Ba$_2$CaO$_9$Ti$_3$ (Amm2), -0.75% biaxial strain in the (001) plane by GGA-PBE => E$_{strained}$ − E$_{unstrained}$ 1.523 meV per atom, direction-averaged in-plane stress σ$_{ip}$ (positive for tension) -2.430 GPa
HfO$_6$Pb$_2$Zr (P4mm) by GGA-PBEsol => harmonic mean of the directional hole effective masses 0.566 mₑ